Computed values

crystal & symmetry & system & functional & remark & result \\
\hline
EuMn2As2 & P-3m1 & - & DFT (PBEsol) & not the ground state; without LO-TO splitting & highest zone-center phonon 294 cm-1 \\
ZrSn$_5$N$_8$ & R-3m, rhombohedral & - & DFT-LDA & - & calculated band gap 0.90 eV \\
In4P2AsSb & I-4 & - & r2SCAN meta-GGA & - & electron effective mass 0.03 m_e \\
BeCd4SSe4 & Imm2 & - & r2SCAN meta-GGA & - & calculated band gap 1.29 eV \\
YGa3N4 & I-42m & on the lattice of InGa3N4 & HSE12 & - & calculated band gap 3.57 eV \\
Mg$_3$RhGa$_2$ & Immm, orthorhombic & -1% [100] uniaxial strain & DFT (PBEsol) & - & density of states within about 0.2 eV of the Fermi level 0.470 states/eV per atom; energy relative to the unstrained cell 0.209 meV/atom; uniaxial stress, positive in tension -0.210 GPa \\
SrZrO$_3$ & P6$_3$/mmc, hexagonal & - & N12-SX & - & calculated band gap 5.13 eV \\
B$_3$N$_2$Sb & R32, rhombohedral & - & TPSS & doubtful: it includes the strain energy of another functional's geometry & formation energy -0.31 eV/atom \\
CsMgSbBr6 & P312 & - & HSE06 hybrid DFT & - & calculated smallest direct gap 3.853 eV \\
CdGaSbSe & R3m, rhombohedral & - & SevenNet-l3i5 (machine-learned potential) & - & shear modulus (Hill average) 15.90 GPa; Young's modulus (Hill average) 41.88 GPa; elastic constant C11 60.08 GPa; elastic constant C12 27.04 GPa; elastic constant C13 24.72 GPa; elastic constant C33 70.10 GPa \\
Ca$_2$OTe & I-42d, tetragonal & - & r2SCAN meta-GGA & - & lowest optical phonon at the zone centre (negative if imaginary) 73.62 cm⁻¹ \\
Ca$_2$AuP & Fm-3m, cubic & - & r2SCAN meta-GGA & - & formation energy -1.04 eV/atom \\